Simulation summary

1. Cu₂PdPt (space group No. 225), (110) face, 6.3 Å slab: HSE calculated band gap Eg 0.00 eV
2. Au₅Ni₃Co₂Fe₂ (space group No. 8): BEEF-vdW calculated band gap Eg 0.00 eV
3. ZrMn₂Ge₂ (space group No. 139), (100) face, 7.5 Å slab: DFT-LDA calculated band gap Eg 0.00 eV
4. NbWMo4 (space group Cmm2), (100) surface, 6.3 Å film: HISS calculated band gap Eg 0.00 eV